DFT (r2SCAN) run on Hf3MoN6 (space group Cmc21) finished: magnetic moment per atom = 0.00 μB/atom